Crystal, Case, Theory, Remark, Result
O vacancy plus added NH near the interface between amorphous HfO2 and the amorphous In2O3 beneath it, "a-HfO2 side of interface 1, d = 1.0 Å", TASK, one site in one model; a metastable level in HSE06; the passivant doesn't stay bonded at the defect; the same calculation in HSE06 missed its lab check, +2/+1 trap level above the valence band edge of amorphous In2O3 0.73 eV
silicon, "interstitial platinum atom (Pt_i), neutral charge state", HSE, "from a small supercell, whose images affect the defect strongly; rough, as an atom is too loosely held to be harmonic", longitudinal force constant ΦL(Pt–Si) for the 6 Si atoms nearest to Pt 6.0 eV/Å²
Ni_5 on clean Ti-terminated TiN(111), "lowest-energy isomer identified, without surface reaction", r2SCAN+rVV10, this method missed its lab check; the program warned about an electronic state; the slab's magnetism may be an artefact, "binding energy per atom relative to isolated adatoms (positive = bound) 0.31 eV; reaction energy for cluster(N) → cluster(N−1) + isolated adatom, all adsorbed 0.55 eV"
amorphous SiO2 surface at a coverage of 4.1 OH per nm², "C atom (in a molecule with no bond to the surface; bonded to 2 H, C and Si) of intact adsorbed (3-aminopropyl)triethoxysilane, adsorbed at an areal density of 0.69/nm²", r2SCAN on r2SCAN+rVV10 geometries, "one small patch, and a learned potential made the glass; the surface is metastable, as it has a lower form", "Bader charge on C in the ground state -0.72 e; atoms-in-molecules (AIM) charge on C with the core vacancy present and its charge counted -1.39 e; ΔN_Bader of the adsorbate (core-hole state minus ground state, overestimates charge transfer) 0.06"
wurtzite ZnO doped with 33.3% Mg on the cation sites, "ε = -2% (biaxial), (0001) film, Zn32Mg16O48 SQS supercell, collective wurtzite-to-wurtzite inversion via the layered-hexagonal geometry", LDA, -, "spontaneous polarisation along c, taken as half the switched charge 94.0 μC cm⁻²"
gas-phase reaction HfBr(OMe)3 → HfBr(OMe)2 + OMe, -, ωB97M-V//PBE0-D3(BJ), not checked against measurements, "bond dissociation enthalpy at 298 K 491.3 kJ mol⁻¹; ΔG (298 K, 1 bar) 437 kJ mol⁻¹; ΔG (500 K, 1 bar) 398 kJ mol⁻¹; ΔG (700 K, 1 bar) 358 kJ mol⁻¹"
single Mo-for-Ti substitution 1.3 Å under the terminating Al plane of Al3Ti(110), -, rev-vdW-DF2, this method missed its lab check on pure metals, "Mo_Ti defect formation energy with chemical potentials from solid Mo and solid Ti 0.12 eV; impurity segregation energy, E(this site) − E(same site type 4.0 Å deep) -0.04 eV"
gas-phase dissociative ionization e⁻ + SnF4(NHMe2) → SnF4⁺ + HNMe2 + 2 e⁻, -, ωB97M-V//ωB97X-D3(BJ), not checked against measurements, thermodynamic energy threshold E_thr at 0 K 15.47 eV